{"formula": "clean Re(0001)", "case": "ordered monolayer of the thiol C8H18S (R-SH → RS* + ½ H2, R = octyl)", "xc": "optB88-vdW on rev-vdW-DF2 geometries", "remark": "this kind of calculation missed its lab check", "grafting density giving the lowest per-molecule energy (of 3.81, 4.36 and 5.08) [molecules/nm²]": 3.81}
{"formula": "bare Pt(111)", "case": "ordered monolayer of the alkyne C12H5F17 (R-C≡CH → RCC* + ½ H2, R = 1H,1H,2H,2H-perfluorodecyl)", "xc": "r2SCAN+rVV10 on rev-vdW-DF2 geometries", "remark": "this kind of calculation missed its lab check", "grafting density giving the lowest per-molecule energy (of 2.5, 3 and 3.75) [molecules/nm²]": 3.00}
{"formula": "bare m-HfO2(001) surface", "case": "ordered monolayer of the thiol C7H8S (R-SH → RS* + H*, R = benzyl, H* on a surface anion)", "xc": "r2SCAN+rVV10 on rev-vdW-DF2 geometries", "remark": "this kind of calculation missed its lab check; at one density or more, includes a rearrangement of the surface", "grafting density that minimizes the energy per molecule (candidates 2.53 and 3.79) [molecules/nm²]": 2.53}
{"formula": "bare (100) surface of MgO", "case": "ordered monolayer of the sulfonic acid C12H26O3S (R-SO3H → RSO3* + H*, R = dodecyl, H* on a surface anion)", "xc": "r2SCAN+rVV10 on rev-vdW-DF2 geometries", "remark": "this kind of calculation missed its lab check", "grafting density giving the lowest per-molecule energy (of 3.25, 3.79 and 4.55) [molecules/nm²]": 4.55}
{"formula": "bare GaN(10-10)", "case": "ordered monolayer of the thiol C10H5F17S (R-SH → RS* + H*, R = 1H,1H,2H,2H-perfluorodecyl, H* on a surface anion)", "xc": "optB88-vdW on rev-vdW-DF2 geometries", "remark": "this kind of calculation missed its lab check", "grafting density giving the lowest per-molecule energy (of 2.03, 2.43 and 3.04) [molecules/nm²]": 2.03}
{"formula": "hexagonal 4H-SiC(0001) with one OH per top-layer Si", "case": "ordered monolayer of the silanetriol C12H12O3Si (O-H* + R-Si(OH)3 → O-Si(OH)2R* + H2O, R = biphenyl-4-yl)", "xc": "BEEF-vdW on rev-vdW-DF2 geometries", "remark": "this kind of calculation missed its lab check; on the hexagonally stacked one of this polytype's two terraces; the silanes aren't cross-linked; at one density or more, a packing that reacted further is lower, so the layer may not last", "grafting density giving the lowest per-molecule energy (of 3.49, 4.07 and 4.88) [molecules/nm²]": 3.49}
{"formula": "bare rutile GeO2(110)", "case": "ordered monolayer of the amine C8H19N (R-NH2 → RNH2*, R = octyl)", "xc": "rev-vdW-DF2", "remark": "this kind of calculation missed its lab check; sensitive to the slab's thickness; at one density or more, not every molecule is bonded to the surface", "grafting density giving the lowest per-molecule energy (of 2.8, 3.74 and 4.2) [molecules/nm²]": 2.80}
{"formula": "bare m-WO3(001) surface", "case": "ordered monolayer of the carboxylic acid C8H8O2 (R-COOH → RCOO* + H*, R = benzyl, H* on a surface anion)", "xc": "BEEF-vdW on rev-vdW-DF2 geometries", "remark": "this kind of calculation missed its lab check; at one density or more, protons moved, so the layer isn't quite the equation's product", "grafting density that minimizes the energy per molecule (candidates 1.84 and 3.69) [molecules/nm²]": 3.69}
{"formula": "bare Rh(111)", "case": "ordered monolayer of the phosphonic acid C10H6F17O3P (R-PO(OH)2 → RPO3H* + ½ H2, R = 1H,1H,2H,2H-perfluorodecyl)", "xc": "optB88-vdW on rev-vdW-DF2 geometries", "remark": "this kind of calculation missed its lab check", "grafting density giving the lowest per-molecule energy (of 2.3, 2.68 and 3.22) [molecules/nm²]": 3.22}
{"formula": "clean Co(0001)", "case": "ordered monolayer of the phosphonic acid C10H6F17O3P (R-PO(OH)2 → RPO3H* + ½ H2, R = 1H,1H,2H,2H-perfluorodecyl)", "xc": "r2SCAN+rVV10 on rev-vdW-DF2 geometries", "remark": "this kind of calculation missed its lab check", "grafting density giving the lowest per-molecule energy (of 2.72, 3.17 and 3.81) [molecules/nm²]": 3.81}
{"formula": "clean wurtzite ZnO(10-10)", "case": "ordered monolayer of the carboxylic acid C3H6O2 (R-COOH → RCOO* + H*, R = ethyl, H* on a surface anion)", "xc": "BEEF-vdW on rev-vdW-DF2 geometries", "remark": "this kind of calculation missed its lab check", "grafting density giving the lowest per-molecule energy (of 2.98, 3.98 and 4.47) [molecules/nm²]": 2.98}
{"formula": "clean Ir(111)", "case": "ordered monolayer of the amine C6H7N (R-NH2 → RNH2*, R = phenyl)", "xc": "rev-vdW-DF2", "remark": "this kind of calculation missed its lab check; at one density or more, not every molecule is bonded to the surface", "grafting density giving the lowest per-molecule energy (of 3.93, 4.49 and 5.24) [molecules/nm²]": 3.93}